An O atom (bonded to 2 In and 2 Zn; 3.35 Å from the defect) at interstitial H (charge -1; as a hydroxyl; nearest metals In at 2.5 Å, Zn at 2.5 Å, In at 2.8 Å, Ga at 2.9 Å and In at 3.0 Å) in a-InGaZnO4 at a low density of 4.75 g/cm³ was studied in HSE06 on r²SCAN geometries (remark: such values missed their lab check; a learned potential made the glass; metals trap two of the electrons, and in HSE06 such forms are almost never as stable as charge +1), where its ¹⁷O C_Q equals -2.04 MHz.